Simulation summary

DD-PBE0 on HSE06 geometries predicts that Pd on Zr's site in monoclinic ZrO2 in P21/c (charge -3, spin 1/2, about C1 symmetry, nucleus: Zr with 7 O at 2.06 to 2.32 Å, 2.93 Å from the atom with the most spin) (remark: hardly checked against measurements for such a metal; the isotropic part lacks core polarization) has a b(⁹¹Zr) (axial hf coupling, A∥ = a + 2b) of -0.25 MHz.